[DFT-LDA] cubic BaTaO3 (space group Pm-3m): atomic volume = 13.3 Å³/atom
[GGA-PBE] orthorhombic ordered Sn0.375Si0.125Ge0.5 (space group Amm2), +0.8% uniaxial strain along [001]: D(E) averaged from about 0.2 eV below to about 0.2 eV above EF = 0.094 states/eV per atom, strain energy = 0.328 meV per atom, uniaxial tensile stress (negative in compression) = 0.482 GPa